One impact of a neutral 50 eV Ar atom on Mo(110) with 0.5 ML O in threefold hollows, (2×1) (incident at 55° from the normal, on a line that passes 1.28 Å from O 1.1 Å above the top and 1.56 Å from Mo at the top, slab at 0 K) was studied in PBEsol on r²SCAN geometries (remark: not checked against measurements; one trajectory, not a mean), where its post-impact energy of the relaxed slab and all species leaving it, kinetic energy excluded, with respect to the original slab and the isolated projectile equals 2.20 eV.